TiSiC₂ [P3m1, #156] by N12 (remark: without LO-TO splitting) → highest-frequency Γ mode without LO–TO splitting 736 1/cm
Sr3Ca3GeO8 [C2/m], +3% biaxial strain in the (001) plane, other dimensions held by DFT (r2SCAN) (remark: without LO-TO splitting) → highest-frequency Γ mode without LO–TO splitting 510 1/cm
ZrAsP [P4/nmm] by PET-OMat-S (machine-learned potential) (remark: without LO-TO splitting) → highest-frequency Γ mode without LO–TO splitting 313 1/cm
KInW2O8 [P-3m1] by DFT (r2SCAN) (remark: without LO-TO splitting) → highest-frequency Γ mode without LO–TO splitting 1018 1/cm
WTa2Pt [P4/mmm] by DFT (PBEsol) (remark: without LO-TO splitting) → highest-frequency Γ mode without LO–TO splitting 190 1/cm
SrCoO₆I [P312, #149] by hybrid DFT (HSE06) (remark: without LO-TO splitting) → highest-frequency Γ mode without LO–TO splitting 738 1/cm
MgZr₂Rh [P4mm, #99], pressure: 3 GPa by HISS (remark: without LO-TO splitting) → highest-frequency Γ mode without LO–TO splitting 305 1/cm
WCuAl₄ [P4/mmm, #123] by DFT (PBEsol) (remark: without LO-TO splitting) → highest-frequency Γ mode without LO–TO splitting 335 1/cm
MgZnSSe [P4/mmm, #123] by hybrid DFT (HSE06) (remark: without LO-TO splitting) → highest-frequency Γ mode without LO–TO splitting 257 1/cm
BaSr₂CaTe₄ [Cmmm, #65] by DFT (PBEsol) (remark: without LO-TO splitting) → highest-frequency Γ mode without LO–TO splitting 177 1/cm
Tl2SrSnTe4 [I-42m] by rev-vdW-DF2 (remark: without LO-TO splitting) → highest-frequency Γ mode without LO–TO splitting 157 1/cm
In₃GaN₂As₂ [Cm, #8], (010) biaxial strain, ε = +0.5% by DFT (r2SCAN) (remark: without LO-TO splitting) → highest-frequency Γ mode without LO–TO splitting 530 1/cm
FeGaGe [F-43m] by DFT (r2SCAN) (remark: doubtful: a missing or small moment may come from starting with too little spin, or none; without LO-TO splitting) → highest-frequency Γ mode without LO–TO splitting 216 1/cm
Ga4Al [C2/m] by DFT (r2SCAN) (remark: without LO-TO splitting) → highest-frequency Γ mode without LO–TO splitting 214 1/cm
AuIn2SbTe2 [I-4m2], on the lattice of AgIn2SbTe2 by PET-OMAD-S (machine-learned potential) (remark: without LO-TO splitting) → highest-frequency Γ mode without LO–TO splitting 174 1/cm
CrMo₄ [R3̄m, #166] by PET-OMat-S (machine-learned potential) (remark: without LO-TO splitting) → highest-frequency Γ mode without LO–TO splitting 234 1/cm